hydroxylated α-Al₂O₃(0001) termination with 15.3 μ-OH/nm², F atom (in HF, which has no bond to the surface; bonded to H; accepting 2 H bonds from O, donating an H bond to O) of reacted F2 (split into F (on O) and HF (with H from the slab, with no bond to the surface)), adsorption density 0.73 nm⁻² by r²SCAN ΔSCF on r²SCAN+rVV10 geometries (remark: not checked against measurements; other products may be lower) -> F 1s BE shift (reference: F attached to F in F₂ vapor) -7.02 eV, initial-state (IS) contribution to the F 1s core-electron binding energy (CEBE) shift from F bound to another F atom in gaseous F₂ -5.31 eV, final-state contribution to the F 1s core-level shift relative to F bonded to F in gas-phase F₂ -1.71 eV
threefold-coordinated C atom with one dangling bond and three Si neighbours, near the interface between Al₂O₃ and 4H-SiC(0001), 1.0 Å into the 4H-SiC from interface 2, the C face, (000-1), of 4H-SiC against Al2O3, total charge +1, reaction: among the atoms of C-H + H on an anion, a step that breaks C-H, O-Al and O-H and forms C-H, O-H and Al-O by HISS (remark: one path at one site in one model; a more direct path may be much lower; not checked against measurements) -> forward energy barrier 2.00 eV, reverse barrier 1.48 eV
zinc-blende SiGe, silicon monovacancy adjacent to an interstitial hydrogen atom, an ordered alloy, charge 0, spin 1/2, about Cs symmetry, nucleus: Si with 4 Ge at 2.39 to 2.42 Å, 5.96 Å from the atom with the most spin, mean of 2 alike by hybrid DFT (HSE06) (remark: the isotropic part lacks core polarization) -> smallest-magnitude principal value of the ²⁹Si hyperfine tensor -12.9 MHz, intermediate-magnitude principal value of the ²⁹Si hyperfine tensor -13.2 MHz, ²⁹Si principal hyperfine coupling constant of largest magnitude -24.0 MHz
amorphous SiO₂ with a surface fluorine density of 4.1 nm⁻², O atom (in Cl3MoO; bonded to Mo) of reacted MoOCl4 (split into Cl3MoO (on O) and Cl (on Si)), adsorption density 0.69 nm⁻² by r²SCAN ΔSCF on r²SCAN+rVV10 geometries (remark: its lab check passed, but had no case like this; one small patch, and a learned potential made the glass; the surface is metastable, as it has a lower form; other products may be lower) -> oxygen 1s ionisation energy referred to the adsorbate-free surface's vacuum level after calibration against a single measured line 538.42 eV, ΔBE(O 1s) vs. the substrate peak -0.38 eV, initial-state O 1s chemical shift referenced to the substrate signal 1.38 eV, final-state relaxation term in BE(O 1s) − BE(substrate O 1s) -1.76 eV